According to r2SCAN+rVV10, Cs2Pt3Se6U (Fmmm, orthorhombic) has a net magnetic moment of 0.17 μB per atom. According to HSE06, Ba2Bi4CaPd3 (P-4m2, tetragonal) has a calculated band gap with spin-orbit coupling of 0.00 eV. According to r2SCAN+U+rVV10, Cs3Rb3MnCl8 (R-3m) has an electron density of states mass of 0.33 m_e, an effective density of conduction states at 300 K of 4.7e+18 per cm³, a distance to the next conduction band of its spin of 1.35 eV, a distance to the conduction bottom of the other spin of 0.18 eV, a hole density of states mass of 17 m_e and an effective density of valence states at 300 K of 1.7e+21 per cm³. According to r2SCAN, AgF4Fr2 (Cmce, orthorhombic) has an effective density of valence states at 300 K of 5.9e+19 per cm³, a distance to the next valence band of its spin of 0.18 eV and a distance to the valence top of the other spin of 0.53 eV. At the r2SCAN+rVV10 level, Br8K2NpPu (P-1, triclinic) shows a net magnetic moment of 0.75 μB per atom. According to r2SCAN, Cs2NaCdF6 (Fm-3m) has a mean Bader charge (Cs) of 0.92 e, a mean Bader charge (Na) of 0.91 e, a mean Bader charge (Cd) of 1.62 e and a mean Bader charge (F) of -0.73 e. According to HSE06, Nb2PdSe5 (C2/m, monoclinic) has a calculated band gap of 0.00 eV. Experimentally, it has a band gap of 0 eV (a metal, no gap). According to r2SCAN, CuPtSbSe3 (P212121) has an elastic constant (C44) of 14.3 GPa, an elastic constant (C55) of 30.9 GPa and an elastic constant (C66) of 33.5 GPa.